Computed values

With PBEsol, we obtain for an O vacancy in a stack of amorphous SiO2 between TaN(001) electrodes with 4.0 more O per nm² (2.2 Å from the electrode's outer plane at interface 1, at a site bonded to 1 Si + 1 Ta, 8.0×10¹³ per cm²) (remark: one site in one model; in the electrode's N vacancy, the O ends in a void beside the site; not checked against measurements) a reaction energy for O scavenging from this site by the electrode, interstitial incorporation in its interior (negative = exothermic) of 5.30 eV and an energy to transfer this site's O onto an already vacant N site of the electrode (negative if energetically favourable) of 4.74 eV.